With GGA-PBE, we obtain for orthorhombic Cs₄HFI₂ in Cmmm a mean distance from H to its 4 nearest neighbours of 3.048 Å.